First-principles data

an O vacancy with added F near the interface of amorphous HfO2 on amorphous In2O3, 5.4 Å into the amorphous HfO2 from interface 1 by hybrid DFT (HSE06) (remark: one site in one model; shallow levels aren't counted) -> stable charge across the gap of amorphous In2O3 1 e